Computed values

crystal & case & theory & remark & ΔrH(298 K) [eV] \\
\hline
MoCl5(g) + 13/2 SiH2I2(g) → MoSi2(s) + 5/4 SiCl4(g) + 13/4 SiI4(g) + 13/2 H2(g) & - & CCSD(T) with measured sublimation enthalpies and rev-vdW-DF2's formation energy of the solid & - & -6.82 \\
reaction Zn(C2H5)2(g) + 1/2 [RhCl(CO)2]2(g) → Rh(s) + Zn(C2H5)Cl(g) + 1/2 C2H4(g) + 1/2 C2H6(g) + 2 CO(g) & - & CCSD(T) with measured sublimation enthalpies & - & -0.09 \\
reaction IrCp(CO)2(g) + 1/2 CH3CH(CH3)OH(g) → Ir(s) + CpH(g) + 1/2 CH3C(CH2)OH(g) + 2 CO(g) & - & CCSD(T) with measured sublimation enthalpies & - & 1.51 \\
reaction 8 Al(CH3CH(CH2)CH3)3(g) + 1/2 [Ta(CH3O)5]2(g) → Al3Ta(s) + 5 Al(CH3CH(CH2)CH3)2(CH3O)(g) + 14 CH3C(CH2)CH3(g) + 7 H2(g) & - & ωB97M(2) with measured sublimation enthalpies and rev-vdW-DF2's formation energy of the solid & the same calculation in ωB97M-V missed its lab check & 8.86 \\
the reaction Ru(Me-amd)2(CO)2(g) + 2 Al(CH3)3(g) → Ru(s) + 2 Al(Me-amd)(CH3)2(g) + C2H6(g) + 2 CO(g) & Me-amd: N,N'-dimethylacetamidinate & ωB97M(2) with measured sublimation enthalpies & the same calculation in ωB97M-V missed its lab check & -2.25 \\
reaction MoOCl3(g) + 3/2 HCHO(g) → Mo(s) + CO2(g) + 1/2 CO(g) + 3 HCl(g) & - & ωB97M-V with measured sublimation enthalpies & this method missed its lab check & -1.29 \\
reaction Co(EtCp)2(g) + Si2H6(g) → CoSi2(s) + 2 cyclo[C(CHCH3)CHCHCHCH](g) + 4 H2(g) & - & ωB97M-V with measured sublimation enthalpies and rev-vdW-DF2's formation energy of the solid & this method missed its lab check & -0.29 \\
reaction 3 Rh(Me-amd)(CO)2(g) + 4 SiH3CH3(g) → Rh3Si4(s) + 3 HMe-amd(g) + 2 C2H4(g) + 6 CO(g) + 13/2 H2(g) & HMe-amd: N,N'-dimethylacetamidine, Me-amd: N,N'-dimethylacetamidinate & ωB97M(2) with measured sublimation enthalpies and rev-vdW-DF2's formation energy of the solid & the same calculation in ωB97M-V missed its lab check & -0.88 \\